r2SCAN+SOC run on Cu3Au-type Pt3Ti finished: density of states within about 0.4 eV of the Fermi level = 0.662 states/eV per atom